Simulation summary

Crystal  System  Method  Remark  Diffusion barrier of the Zn_IrV_Ir pair along [-101] [eV]  Diffusion barrier of the Zn_IrV_Ir pair along [1-21] [eV]
Zn diffusion along the coincidence interface of Ir(111) with Ti-terminated TiN(111)  matched at 16:13 surface cells, rotated by 13.9°, TiN strained by 0.8% and 0.8%  PBEsol  the same calculation in r2SCAN missed its lab check; an idealized interface; metastable, as the host can rebuild around the defect  2.59  2.59